r²SCAN with semicore states predicts that an In atom (bonded to 6 O at 2.05 to 2.28 Å) in amorphous InGaZnO4 (cooled at 270 K/ps) (defect-free, quenched sample 4) (remark: such values missed their lab check, which had only other elements; a learned potential made the glass) has a C_Q(¹¹⁵In) of -263 MHz.